- NbCo5 [#65]: DFT (r2SCAN) density of states within about 0.2 eV of the Fermi level 0.656 states/eV per atom, spin polarisation near the Fermi level -58.82 %, largest spin moment on one atom 1.764 μB
- KLaGeSe4 [#4], neutral native K interstitial, 28-atom simulation cell: DFT (PBEsol) calculated widest gap near the Fermi level 1.367 eV, calculated gap between filled and empty levels 0.000 eV
- delafossite CuAlO2 [#166], Ni-on-Al substitution, on 1 of 7 sublattice sites: hybrid DFT (HSE06) (remark: doubtful: it includes the strain energy of another functional's geometry) substitution energy 5.0 eV
- In6P3As2Sb [#6], neutral native As interstitial, 24-atom simulation cell, with respect to the elemental phases: SevenNet-0 (machine-learned potential) defect formation energy 1.5 eV
- Y5Te [P4/mmm], (110) surface, 5.4 Å film: r²SCAN+D3(BJ) density of states within about 0.2 eV of the Fermi level 1.299 states/eV per atom
- Mg2Y3 [#123], neutral native Y interstitial, 40-atom cell, Y-rich growth conditions: r²SCAN+SOC (remark: doubtful: it includes the strain energy of another functional's geometry) defect formation energy 2.5 eV
- HgInPSe [#160], Ga-on-In substitution, with 25% gallium: PBE0 (remark: doubtful: differences from other cells or methods may come from unequal k-meshes, smearings or other settings) calculated widest gap near the Fermi level 1.307 eV, calculated gap between filled and empty levels 1.307 eV
- CoNi3Al4 [Pmmm], Ag substituting for Ni (site 1 of 2), 8.33% Ag: DFT (PBEsol) density of states within about 0.4 eV of the Fermi level 0.487 states/eV per atom, spin polarisation near the Fermi level 0.07 %, net spin moment of the cell 0.665 μB, largest spin moment on one atom 0.170 μB